Calculated properties

| compound | space group | system | functional | remark | result |
|---|---|---|---|---|---|
| trigonal Au-Ag-Sn compound Au4Ag5Sn3 | P3m1 | +1.2% biaxial strain parallel to (0001) | PBEsol | doubtful | energy relative to the unstrained cell 2.725 meV/atom |
| trigonal Ni-Cu-Sn compound Ni5Cu3Sn4 | P3m1 | - | PBE | doubtful: it includes the strain energy of another functional's geometry | formation energy -0.03 eV/atom |
| monoclinic Ru-Rh-Al compound RuRhAl2 | Pm | - | PBE | - | formation energy -0.90 eV/atom |
| monoclinic In7P4As3 | Cm | -1.2% biaxial strain parallel to (001) | PBEsol | - | volume 26.0 Å³/atom |